{"formula": "MoCl + I⁺ + 2e⁻ channel in the electron ionization of gas-phase MoClI", "xc": "CCSD(T)//ωB97X-D3(BJ)", "remark": "not checked against measurements; includes a large, rough spin-orbit shift", "0 K thermochemical threshold energy [eV]": 12.88}
{"formula": "GeCl2(NC4H8) + Cl⁺ + 2e⁻ channel in the electron ionization of gas-phase GeCl3(NC4H8)", "case": "ligand: pyrrolidino", "xc": "B2GP-PLYP-D3(BJ)//ωB97X-D3(BJ)", "remark": "not checked against measurements", "0 K thermochemical threshold energy [eV]": 16.68}
{"formula": "reaction PHBr(g) + e⁻ → PH⁺(g) + Br⁻(g) + e⁻", "xc": "ωB97M-V//ωB97X-D3(BJ)", "remark": "not checked against measurements", "0 K thermochemical threshold energy [eV]": 9.46}
{"formula": "gas-phase ion-pair formation e⁻ + CHCl=CHCl → CHClCCl⁺ + H⁻ + e⁻", "case": "parent molecule: (Z)-1,2-dichloroethylene", "xc": "r²SCAN-D4//ωB97X-D3(BJ)", "remark": "not checked against measurements", "0 K thermochemical threshold energy [eV]": 12.47}
{"formula": "gas-phase electron-impact dissociative ionization P(NH2)2 + e⁻ → NH2⁺ + P(NH2) + 2e⁻", "xc": "PBE0-D3(BJ)//ωB97X-D3(BJ)", "remark": "not checked against measurements; a ground state's spin is unsure", "0 K thermochemical threshold energy [eV]": 14.37}
{"formula": "the gas-phase dissociative ionization e⁻ + SeCl(NEtMe) → Se(NEtMe)⁺ + Cl + 2 e⁻", "xc": "CCSD(T)//ωB97X-D3(BJ)", "remark": "not checked against measurements", "0 K thermochemical threshold energy [eV]": 10.02}
{"formula": "RuF2 + H⁺ + 2e⁻ channel in the electron ionization of gas-phase RuHF2", "xc": "ωB97M-V//ωB97X-D3(BJ)", "remark": "not checked against measurements", "0 K thermochemical threshold energy [eV]": 15.76}
{"formula": "gas-phase dissociative electron attachment e⁻ + GeCl3(dmae) → GeCl3 + dmae⁻", "case": "dmae: 2-dimethylaminoethoxo", "xc": "r²SCAN-D4//ωB97X-D3(BJ)", "remark": "not checked against measurements", "0 K thermochemical threshold energy [eV]": 1.82}
{"formula": "gas-phase dissociative ionization e⁻ + ZnEt2(NH3) → ZnEt(NH3) + C2H5⁺ + 2 e⁻", "xc": "r²SCAN-D4//ωB97X-D3(BJ)", "remark": "not checked against measurements", "0 K thermochemical threshold energy [eV]": 10.91}
{"formula": "gas-phase dissociative electron attachment e⁻ + SiMe(SH) → SiMe + SH⁻", "xc": "B2GP-PLYP-D3(BJ)//ωB97X-D3(BJ)", "remark": "not checked against measurements", "0 K thermochemical threshold energy [eV]": 1.57}
{"formula": "Rh(PF3) + H⁺ + 2e⁻ channel in the electron ionization of gas-phase RhH(PF3)", "xc": "ωB97M-V//ωB97X-D3(BJ)", "remark": "not checked against measurements; unsure, as CCSD(T) disagrees", "0 K thermochemical threshold energy [eV]": 16.08}
{"formula": "gas-phase dissociative ionization e⁻ + EtSH → CH2CH2SH⁺ (rearranged) + H + 2 e⁻", "case": "parent molecule: ethanethiol", "xc": "CCSD(T)//ωB97X-D3(BJ)", "remark": "not checked against measurements", "0 K thermochemical threshold energy [eV]": 10.98}
{"formula": "gas-phase dissociative electron attachment e⁻ + SiMe2(NMe2)2 → SiMe(NMe2)2⁻ + CH3", "xc": "PBE0-D3(BJ)//ωB97X-D3(BJ)", "remark": "not checked against measurements", "0 K thermochemical threshold energy [eV]": 2.98}
{"formula": "e + SnCl2(OH) → Cl + SnCl(OH)+ + 2e (dissociative ionization, gas phase)", "xc": "CCSD(T)//ωB97X-D3(BJ)", "remark": "not checked against measurements", "0 K thermochemical threshold energy [eV]": 11.54}
{"formula": "the gas-phase dissociative electron attachment e⁻ + Ir(MeCp)(chd) → Ir(chd)⁻ + MeCp", "case": "chd: 1,3-cyclohexadiene", "xc": "B2GP-PLYP-D3(BJ)//ωB97X-D3(BJ)", "remark": "not checked against measurements", "0 K thermochemical threshold energy [eV]": 5.08}
{"formula": "gas-phase dissociative ionization e⁻ + Mo(PhEt)(CO)2 → Mo(PhEt)(CO) + CO⁺ + 2 e⁻", "case": "PhEt: ethylbenzene", "xc": "B2GP-PLYP-D3(BJ)//ωB97X-D3(BJ)", "remark": "not checked against measurements", "0 K thermochemical threshold energy [eV]": 16.22}